Computed values

compound & space group & case & functional & remark & result \\
\hline
tungstenite (WS2) & P63/mmc, no. 194 & C replacing S adjacent to C replacing S (C_{S}–C_{S}), 2H polytype, at the measured lattice, charge -2, atom: C with 1 C at 1.74 Å and 3 W at 2.03 Å, part of the defect & HSE06 ΔSCF on r2SCAN geometries & such values missed their lab check & C 1s core-level shift with respect to C_S in the -2 charge state 0.87 eV \\
non-crystalline In–Ga–Zn oxide with [In]:[Ga]:[Zn] = 2:1:2 & - & O atom (bonded to 2 In and 1 Zn at 1.90 to 2.22 Å), defect-free quenched configuration #4 & HSE06 on r2SCAN geometries & such values missed their lab check; a learned potential made the glass; the sign means little, as η is near 1 & ¹⁷O NMR quadrupolar coupling parameter C_Q -5.81 MHz \\
non-crystalline In–Ga–Zn oxide with [In]:[Ga]:[Zn] = 4:1:1 & - & In atom (with a share of the trapped electrons; neighbours O at 2.11, 2.15, 2.17 and 2.31 Å; nearest metal In at 2.97 Å; 2.84 Å from the defect) at interstitial H (charge -1; as a hydroxyl; nearest metals In at 2.4 Å, Zn at 2.6 Å, In at 2.8 Å, In at 2.8 Å and In at 3.1 Å) & r2SCAN ΔSCF & not checked against measurements; a learned potential made the glass; metals trap two of the electrons, and in HSE06 such forms are almost never as stable as charge +1; includes a lasting rearrangement of the glass; without the cell's charged background, about 0.2 eV higher per unit of positive charge & XPS chemical shift ΔE_b of the In 3d level relative to its mean in the defect-free film -0.38 eV \\
gas-phase EI fragmentation pathway NbF2Cl2 + e⁻ → NbF2Cl + Cl⁺ + 2e⁻ & - & - & r2SCAN-D4//ωB97X-D3(BJ) & not checked against measurements & thermodynamic threshold energy at 0 K 17.26 eV \\
Ni(CH3N(CH3)CH2CHN(CH3)CH3) adsorbed on Ni(111) & - & - & RPBE//rev-vdW-DF2 & the same calculation in rev-vdW-DF2 missed its lab check & reaction energy to form it from solid nickel and gaseous CH4, NH3 and H2 8.06 eV \\
non-crystalline In–Ga–Zn oxide with [In]:[Ga]:[Zn] = 1:3:2 & - & Zn atom (neighbours O at 1.93, 1.97, 1.98 and 2.00 Å; nearest metal Ga at 2.68 Å), defect-free quenched configuration #7 & DFT (r2SCAN) & not checked against measurements; a learned potential made the glass & initial-state chemical shift of the Zn 1s binding energy from its mean in the defect-free film -0.30 eV \\
isolated neutral Ne–V atom pair & - & lowest-energy state found, with respect to the isolated atoms & scalar-relativistic Hartree-Fock & not checked against measurements & two-body interaction energy at 1.5 Å separation 5.686 eV; two-body interaction energy at 1.6 Å separation 3.716 eV; two-body interaction energy at 1.8 Å separation 1.764 eV; two-body interaction energy at 2 Å separation 1.011 eV; two-body interaction energy at 2.2 Å separation 0.677 eV; two-body interaction energy at 2.4 Å separation 0.486 eV \\
surface reaction chd(ads) → cyclo[CH2CHCHCHCHCH](ads) + H(ads) on Ir(111) & - & chd: 1,3-cyclohexadiene & rev-vdW-DF2 & not checked against measurements & ΔE_r (each adsorbed species calculated separately) -0.48 eV \\